DFT results

## monocation [Cu(C2H4N4)(OH)(H2O)3]⁺ in water solution, square pyramidal, doublet, ligand bound by 1 ring N, protonated at ring N; ligand, in any protonation state: 3-amino-1,2,4-triazole
B3LYP-D4/C-PCM with no outer waters results
max. harmonic vib. freq.: 3840 cm-1

## amorphous HfO2 with 6.7 OH per nm², reaction PH3 → PH2* + H* (with the H going to the surface's O), 1.19 nm² cell, gas at 10 Pa
transition-state theory on ωB97M-V//r2SCAN+rVV10 results
remark: r2SCAN+rVV10 missed its lab check on sticking probabilities; one patch of a glass that a learned potential made; other bonds change too; the product can fall back, so it assumes a further step that takes 1 s
log10(net TOF / s⁻¹) at 150 °C, without competing reactions: -13.8
log10(net TOF / s⁻¹) at 250 °C, without competing reactions: -13.4
log10(net TOF / s⁻¹) at 350 °C, without competing reactions: -13.2
log10(net TOF / s⁻¹) at 450 °C, without competing reactions: -12.9

## α-Al2O3, aluminum-site platinum (PtAl), defect charge of -3
r2SCAN meta-GGA results
Bader charge on a single O atom at 2.8 Å from the defect centre: -1.69 e
average net Bader charge of 2 oxygen atoms at a distance of 2.9 Å from the defect centre: -1.67 e
average net Bader charge of 2 oxygen atoms at a distance of 3.0 Å from the defect centre: -1.67 e
Bader charge on a single Al atom at 3.0 Å from the defect centre: 2.50 e
Bader charge on a single Al atom at 3.4 Å from the defect centre: 2.52 e
Bader charge on a single O atom at 4.2 Å from the defect centre: -1.65 e

## methylated amorphous SiO2 with 2.8 Si-CH3/nm² and 1.4 OH/nm² (model of SiOCH), reaction O-H* + TiI4 → O-TiI3* + HI, 1.45 nm² supercell, gas pressure 10 Pa
transition-state theory on r2SCAN+rVV10 results
remark: this method missed its lab check on sticking probabilities; one patch of a glass that a learned potential made; the slab may have a lower form
Arrhenius activation energy of the reaction from the adsorbed state at 250 °C: 0.34 eV
log10 of the prefactor of the reaction from the adsorbed state in s⁻¹ at 250 °C: 12.3
log10(k/s⁻¹) from the adsorbed state at 250 °C: 9.1
log10 of the rate constant of the reverse reaction in s⁻¹ at 250 °C: 6.7
log10 of the reaction probability per surface collision at 250 °C: -3.6

## fluorosilicate glass (SiOF) with 7% F (modelled as Si36F8O68), one Xe atom, at one cell's lowest site, centred 3.17 Å from the nearest atom of the undisturbed glass, closest contact Xe to O 3.35 Å, at rest
r2SCAN+rVV10 results
remark: the glass is a bond-switching model
highest harmonic frequency of the guest (host atoms fixed): 60 cm-1
2nd highest harmonic vibrational wavenumber of the guest in the rigid glass: 50 cm-1
harmonic vibrational frequency of the guest's 3rd highest mode with the glass atoms frozen: 40 cm-1

## Ru (P6_3/mmc), substitutional Pb solute on the Ru site at the (0001) deformation fault (I2)
r2SCAN meta-GGA results
remark: this method missed its lab check; the reference site may not be converged
Δγ per 1% of sites (dilute random solution estimate): -54.6 mJ/m²

## low-density amorphous InGaZnO4 (4.75 g/cm³), O atom (bonded to 1 In, 1 Ga and 1 Zn; to 1 In, 1 Ga and 2 Zn without the defect; 2.38 Å from the defect) at an O vacancy (charge +2; the missing O was bonded to 2 In and 1 Zn; nearest metals In at 2.5 Å, Zn at 2.6 Å, In at 2.7 Å, Ga at 3.3 Å and Ga at 3.6 Å)
r2SCAN meta-GGA results
remark: not checked against measurements; a learned potential made the glass; the structure isn't a minimum in HSE06; includes a lasting rearrangement of the glass; without the cell's charged background, about 0.2 eV higher per unit of positive charge; with the core hole its sign may differ
O 1s binding energy shift in the initial-state approximation, relative to the O mean in the pristine film: 0.30 eV
initial-state ΔBE(O 1s) vs. the same atom without the defect: 0.43 eV

## bare W(110), reaction [C5H14NSi]* + Mo(NtBu)2(NMe2)2 → NMe2* + [C5H14NSi]Mo(NtBu)2(NMe2)* (Mo(NtBu)2(NMe2)2 = bis(tert-butylimido)bis(dimethylamido)molybdenum) at a full inhibitor layer of (dimethylamino)trimethylsilane (bound by SiMe3(NMe2) → SiC5H14N* + ½ H2; 2.0 per nm²), 1.48 nm² cell
optB88-vdW//r2SCAN+rVV10 results
remark: not checked against measurements
transition-state energy referenced to the reactants at infinite separation: 1.31 eV
ΔE_r for forming the adsorbed products from the non-interacting reactants: -0.19 eV

## an O vacancy in amorphous In-Zn oxide (In:Zn = 1:1), mean over 6 sites with 1 In + 3 Zn around the O site
HSE06 hybrid DFT results
remark: a learned potential made the glass; not checked against measurements; the RPA puts such levels lower in energy; leaves out sites that trap nothing; some of its traps are shallow in r2SCAN, and may ionise in a larger cell
(0/2+) defect level below the bottom of the conduction band: -0.52 eV
E_C − ε(+2/0) after any downhill hop in each charge state: -0.74 eV
depth of the +2/0 charge-transition level below the conduction-band minimum, same site for both charge states: -0.29 eV

## the reaction Nb(CH3O)* → Nb* + CH3O* on Si-terminated NbSi2(10-12)
optB88-vdW//rev-vdW-DF2 results
remark: this method puts whole depositions too far uphill; the surface itself rearranges
reaction energy for separately adsorbed reactants and products: 0.52 eV

## the reaction Si(CH3)2(OC(CH3)(CHC(CH3)(O)))* → acac* + Si(CH3)2* on Co(0001), acac: acetylacetonate
RPBE//rev-vdW-DF2 results
remark: not checked against measurements
reaction energy for separately adsorbed reactants and products: -0.02 eV

## 180° domain wall on (100) in polar orthorhombic (Pca21) ZrO2, tetragonal pattern preserved, polar layers shifted by one half of the cell, strained -1% biaxially across the polar axis
r2SCAN+rVV10 results
remark: not checked against measurements
calculated E_g (of a single domain, on the supercell's k-mesh): 4.39 eV
calculated E_g (with the walls, on the supercell's k-mesh): 4.43 eV
valence-band offset relative to a single domain: 0.02 eV
CBM shift with respect to the single domain: 0.06 eV

## the (11-23)[1-100] symmetric tilt grain boundary in AlB2-type TiB2
r2SCAN + Landauer transport results
remark: this method missed its lab check on pure metals' clean boundaries
specific resistance: 5.63 fΩ m²
mean electron reflection probability: 64.1 %
area-normalised Landauer conductance, G/A: 0.1139 ×10¹⁵ S/m²

## silicon (100) surface in the 2×1 reconstruction with one fluorine atom at each end of every dimer, etch step (*Si)2CF2 + F2(g) → (*Si)CF3 + *SiF (F2 breaking the C-Si back bond; once the site has reacted with 1 F2; C in place of the reacting Si atom), computational cell spanning 1.18 nm² in the surface plane
r2SCAN+rVV10 results
remark: its k-points omit Γ, so the gap may be too wide
pre-reaction highest occupied energy level of the slab with respect to vacuum: -6.80 eV
slab LUMO energy vs. vacuum before the reaction step: -5.36 eV
highest occupied orbital energy ε_HOMO of the slab relative to E_vac (post-step, any volatile product removed): -6.82 eV
position of the slab's lowest empty electronic level after the step and loss of any gaseous product (vacuum level set to zero): -5.22 eV

## Al-terminated RuAl(100) slab with adsorbed cyclo[C(CHCH3)CHCHCHCH]
optB88-vdW//rev-vdW-DF2 results
remark: the same calculation in rev-vdW-DF2 missed its lab check on binding energies
free energy of adsorption with harmonic vibrational contributions at 200 °C and 10 Pa: -1.27 eV
free energy of adsorption with harmonic vibrational contributions at 300 °C and 10 Pa: -0.98 eV
free energy of adsorption with harmonic vibrational contributions at 400 °C and 10 Pa: -0.69 eV

## gas-phase dissociation RhCp(CO)(NMe3)⁻ → Rh(CO)(NMe3) + Cp⁻
ωB97M-V//ωB97X-D3(BJ) results
remark: not checked against measurements
dissociation energy at 0 K: 1.32 eV